| crystal | system | functional | remark | result |
|---|---|---|---|---|
| gas-phase dissociation IrCp(SMe2)⁺ → Ir(SMe2) + Cp⁺ | - | ωB97M-V//ωB97X-D3(BJ) | not checked against measurements | dissociation energy at 0 K 5.96 eV |
| orthorhombic molybdenum hemicarbide | r2SCAN structure, axes a < c < b | r2SCAN + Boltzmann transport with a constant mean free path | not checked against measurements | three-axis-averaged transverse orbital Δρ/ρ(0) at Bℓ = 100 T nm (ℓ the mean free path) 3.1 %; three-axis-averaged transverse orbital Δρ/ρ(0) at Bℓ = 1000 T nm (ℓ the mean free path) 61 %; longitudinal Lorentz-force magnetoresistance Δρ/ρ_0 (three-axis mean, B × mean free path = 100 T nm) 1.6 %; longitudinal Lorentz-force magnetoresistance Δρ/ρ_0 (three-axis mean, B × mean free path = 1000 T nm) 26 % |
| anatase TiO2 with 2 B for Ti and 1 O vacancy in 8 formula units | lowest arrangement found, stress-free, space group P1 | DFT (PBEsol) | not checked against measurements; the anatase cell is probably only metastable | lowest optical phonon frequency at q = 0 (23-atom cell, no non-analytic correction) 73 cm⁻¹; highest zone-centre optical phonon frequency in the 23-atom cell without LO-TO splitting 1406 cm⁻¹ |
| aqueous cleavage of the B-O bond of B(OH)2-OPO(OH)2 (a cluster model of borophosphosilicate glass) by water (helped by H3PO4) | 3 further explicit waters, etchant at 1 mol/L, associative path | r2SCAN-D4/SMD//B3LYP-D4 | this method missed its lab check | Gibbs free energy barrier at 25 °C (largest rise from the reactants or any preceding minimum) 28.5 kJ mol⁻¹; log10(k_Eyring/s⁻¹) per bond at 25 °C with 1 mol/L etchant 7.8 |
| pristine TiN(100) | reaction [C4H9S]* + Mo(C6H6)2 → [C4H9S]Mo(C6H6)* + C6H6 at a full inhibitor layer of butanethiol (bound by BuSH → C4H9S* + ½ H2; 5.6 per nm²), 1.78 nm² cell | rev-vdW-DF2//r2SCAN+rVV10 | not checked against measurements; a structure isn't fully relaxed; from a constrained structure, not a true saddle; its electronic state is in doubt; the reference layer relaxed to a lower form | energy of the transition state with respect to the separated reactants 5.70 eV |
| a Ge dangling bond (backed by three O) near the interface of GeO2 on Ge(001) | 3.7 Å into the amorphous GeO2 from interface 2, total charge 0, reaction: Ge• + HCl → Ge-Cl + H | HISS | one path at one site in one model; the released atom ends up bonded, not free; an end point may not be fully relaxed; the path dips below its start; not checked against measurements | energy of the reaction-path starting point relative to the neutral dangling bond and HCl at infinite separation -0.07 eV |
| HfCp(NMe2)3 adsorbed on bare Ge(100), with buckled dimers (p(2×2)) | coverage 0.78 per nm², intact | HSE06-D3//r2SCAN+rVV10 | the same calculation in r2SCAN+rVV10 missed its lab check; partly dissociated, with a bond stretched by over 18% | adsorption energy, defined as E(adsorbate/surface) − E(surface) − E(free adsorbate) -2.09 eV |
| subsurface S interstitial at the Si-terminated C54 TiSi2(111) surface | axes a < b < c, 1.5 S atoms/nm², most stable site up to 2.15 Å deep | RPBE on rescaled rev-vdW-DF2 geometries | the same calculation in rev-vdW-DF2 missed its lab check on pure metals; the clean surface is partly reconstructed; a host atom moved far off its site; metastable, as a structure with a displaced host atom lies lower | absorption energy (μ_S = E(H2S) − E(H2), gas-phase references, exothermic negative) 2.34 eV; energy relative to adsorbed S 3.29 eV |
| decomposition of surface-bound CO2 to surface-bound CO and O on Ir(111) already carrying 9.7 O adatoms per nm² | 1.03 nm² cell | RPBE//rev-vdW-DF2 | not checked against measurements; the layer rearranges into a higher form than its reference, and a lower one may exist; the search may have missed a lower arrangement of the layer | Δ_rE for separately adsorbed species 1.66 eV |
| gas-phase dissociative electron attachment e⁻ + Hacnac → CH3NHC(CH3)CHCO + CH3⁻ | parent molecule: 4-methylamino-3-penten-2-one | CCSD(T)//ωB97X-D3(BJ) | not checked against measurements | thermodynamic threshold energy at 0 K 3.60 eV |
| V_O with 2 added H near the a-HfO2/a-In2O3 interface | 1.0 Å into the amorphous HfO2 from interface 1 | hybrid DFT (HSE06) | one site in one model; one charge is only metastable; the passivant doesn't stay bonded at the defect; this method missed its lab check | (+4/+2) charge transition level above the a-In2O3 VBM 2.46 eV |
| the reaction Rh(CH2CHCH2)* → Rh* + CH2CHCH2* on Al/Rh-terminated RhAl(110) | - | rev-vdW-DF2 | this method missed its lab check; DFT didn't follow the whole path | E_a from the adsorbed reactant 1.02 eV |
| elementary step SiH2Cl2* + * → SiH2Cl* + Cl* on Mo(110) | - | rev-vdW-DF2 | this method missed its lab check; it probably has a faster way to split | E_a from the adsorbed reactant 0.01 eV; apparent activation energy relative to the gas-phase reactant -2.56 eV |
| aqueous equilibrium [Sn(H2O)6]⁴⁺ ⇌ [Sn(OH)(H2O)5]³⁺ + H⁺ | - | ωB97M-V/C-PCM//B3LYP-D4 with no outer waters and a literature proton hydration energy | the same calculation in ωB97M-V/SMD missed its lab check | pKa (25 °C) -30.0 |
| F at the position of one O atom in amorphous Al2O3 between W(110) electrodes | 1.9 Å from the electrode's outer plane at interface 1, at a site bonded to 1 Al + 3 W, 8.8×10¹³ per cm² | DFT (PBEsol) | one site in one model | number of electrons donated to the metal gate by the defect, Bader partitioning 0.34; Q_Bader(F) -0.85 e |
| SiH3N(CH3)2 adsorbed on Si-terminated tetragonal MoSi2(112) precovered with 16.9 Si per nm² | 1.24 nm² cell | optB88-vdW//rev-vdW-DF2 | the same calculation in rev-vdW-DF2 missed its lab check on clean surfaces; the surface itself rearranges; the layer has a lower arrangement that the search missed | energy of adsorption (negative = exothermic) -1.33 eV; weakening of adsorption relative to the clean surface (positive if weaker) -0.03 eV |